[HISS] Cs2KRbSeS (I212121): volume per atom = 43 A^3/atom
[HSEsol] Ru4CoNi5 (P2/m): net magnetization = 0.7 Bohr magnetons per atom
[r²SCAN] MnAlSn (#62), ε_biax = +0.8% in the (001) plane: volume per atom = 15 A^3/atom
[r²SCAN] Mg6NPSb2 (#225): orientationally averaged effective hole mass (harmonic average) = 0.210 m_e
[DFT-LDA] InAlPSb (#17): average electron effective mass = 0.08 m_e
[rVV10] NbTe2Br2 (P-1): average electron effective mass = 0.67 m_e
[GGA-PBEsol] Sr2Ta2O7 (#63): theoretical Eg^dir = 2.938 eV [measured: band gap = 4.6 eV (powder)]
[N12-SX] RbK3Na2As2 (#156), uniaxial strain ε = -2% along [11-20]: theoretical Eg = 0.7 eV
[HSE] ScRuCo2C (P4/mmm), -2% biaxial strain in the (001) plane (remark: doubtful): volume per atom = 12 A^3/atom
[GGA-PBEsol] FeRh2In (#166), (0001)-plane biaxial strain: +2%, cell clamped out of plane (remark: not the ground state): theoretical Eg = 0.0 eV
[r²SCAN] Ti2NbZn3 (#123): room-temperature resistivity = 26 μΩ·cm
[HSE] BaPt3Ni2 (P6/mmm): min. optical phonon freq. at Γ (imag. as negative) = 82.28 cm^-1